An O atom (bonded to 1 In and 3 Ga; to 1 In and 2 Ga without the defect; 3.41 Å from the defect) at an O vacancy (charge 0; the missing O was bonded to 1 In, 1 Ga and 2 Zn; nearest metals In at 1.7 Å, Ga at 1.7 Å, Zn at 2.4 Å, Zn at 2.8 Å and In at 3.6 Å) in amorphous InGaZnO4 was studied in DFT (r2SCAN) (remark: not checked against measurements; a learned potential made the glass; with the core hole its sign may differ), where its initial-state contribution to the O 1s binding energy shift from the average over O atoms in the defect-free film equals -0.12 eV and its change in the atom's initial-state O 1s binding energy on introducing the defect equals 0.04 eV.